Q: What does HISS give for Au3N (gold(I) nitride) (Pm-3m, #221)?
A: The volume is 19.4 Å3/atom.